compound, symmetry, system, observed, method, remark, result
ZrCuSiAs-type LaMnAsO, P4/nmm, -, "ordered moment 3.34 μB (ZrCuSiAs type, for Mn, neutron scattering)", r2SCANh, -, largest atomic moment 4.13 μB; magnetisation 0.00 T
PdY₃, Pnma, -, -, r²SCAN, -, volume 28.3 Å³ per atom
Sc₃PN, Pnma, -, -, r²SCAN, -, formation energy -1.51 eV per atom
orthorhombic VTbO₃, -, -, -, r2SCAN+U, -, density 7.55 g/cm³; energy above competing phases -66 meV/atom
Al₂FeO₄, I4₁/amd, -, Al2FeO4 (Fd-3m): formation enthalpy -470 kcal/mol (298 K), r2SCAN+U, -, formation energy -2.86 eV per atom
MoF₃, R-3c, -, "ordered moment 3 μB (rhombohedral VF3 type, for Mo, approximate, neutron diffraction)", r²SCAN, -, largest atomic moment 1.68 μB; magnetisation 0.00 T; lead of parallel spins over the best other order -40 meV per magnetic atom
ZrHfO₄, P2₁, (11-1) slab, -, r2SCAN+rVV10, -, surface energy 1.64 J/m²
Ca₈Mg₈GeO₃₂As₇F₈, C2, (110) slab, -, r²SCAN, may be polar, surface energy 1.03 J/m²
RuFe, Pm-3m, (221) slab, -, r²SCAN, -, work function 4.39 eV
MoVZr, Imma, -, -, r²SCAN, -, elongation of the equilibrium shape 1.01; flatness of the equilibrium shape 1.025; mean surface energy of the equilibrium shape 2.44 J/m²; formation energy of a 5 nm particle 0.225 eV per atom; sphericity of the equilibrium shape 0.97
Bi₂CaTe₄, R-3m, -, -, HSE06, -, calculated least direct gap 1.42 eV; calculated band gap with spin-orbit coupling 0.37 eV
Ca3Ga4O9, P-1, carriers: electrons, -, "HSE06 with spin-orbit coupling where it matters, over all directions", -, mean electron effective mass 0.40 electron masses
La2CoGaO6, R-3, -, -, r2SCAN+rVV10, -, density 7.42 g/cm³; energy above competing phases -10 meV/atom; cohesive energy 6.20 eV/atom
Y4Al4O11, P1, -, -, "r2SCAN+U ΔSCF, scaled to measurement", -, estimated energy of Ce³⁺'s lowest 4f-5d absorption 2.72 eV
Ca3Ir, Pnma, (010) surface, -, RPBE, -, adsorption energy of N by RPBE -0.09 eV
Ta₂TiN, P4/nmm, -, -, HSE06, -, calculated band gap 0.00 eV
Y₁₆SiC₇S₈, P-1, -, -, HSE06, -, net magnetic moment 0.00 μB per atom
GaCoU, P-62m, (10-10) slab, -, r²SCAN, -, surface energy 1.68 J/m²
Al₂Ni₃Ti, P-3m1, -, -, r²SCAN, -, shear modulus 78 GPa; Young's modulus 205 GPa
HgInAsTe, R3m, -, -, r2SCAN+rVV10, -, formation energy -0.23 eV per atom
SrCa₃Ni₄S₈O₃₂, C2, -, -, HSEsol, -, formation energy -1.97 eV per atom
Co₃Mn₄, I4/mmm, point defect V_Co (q = 0), -, r²SCAN, -, change of the net moment by a vacancy 6.07 μB
NaCu3Ru4O12, Im-3, (301) surface, -, r²SCAN, -, surface energy 1.50 J/m²
BiAl₂As, I-42d, -, -, an optimally tuned hybrid with spin-orbit coupling, -, calculated band gap 1.20 eV
Rb2SeS, P31m, -, -, r2SCAN+rVV10, -, hole self-trapping energy 0.292 eV; depth of the self-trapped hole's level 0.80 eV
Sc3SbO, Pm-3m, -, -, r2SCAN+rVV10, -, formation energy -1.64 eV per atom
CuNi₂Ti, Pmmn, -, -, r²SCAN, -, formation energy -0.33 eV per atom
Ni₄ZrGe₂, P4₂/mnm, -, -, r²SCAN, -, calculated band gap 0.00 eV
beta′-Mg₉Si₅, -, -, -, r2SCAN+rVV10, -, volume 19.3 Å³ per atom
Be₁₅ZnHg₁₆Te₃₂, I-4, -, -, HSEsol, -, volume 27.3 Å³ per atom
Bi₈Ni₈Pr₇Sr, F-43m, -, -, HSE06, 4f moments left out, net magnetic moment 0.00 μB per atom
weberite-type Ag₂Te₂O₇, -, -, -, r²SCAN, -, formation energy -0.77 eV per atom